Computed values

a free-standing (101) slab of tetragonal (P42/nmc) ZrO2 with 6 cation layers (indexed on a 3.6 × 3.6 × 5.2 Å cell, bare, doped with 2 Ga for Zr and 1 O vacancy per 45 Å² cell, dopants in the second cation layer) was studied in LDA on r2SCAN+rVV10 geometries (remark: the same calculation in r2SCAN+rVV10 missed its lab check; the doped film is only metastable with the dopants in the middle), where its segregation energy from the film's middle (negative if favorable) equals -0.280 eV per Ga.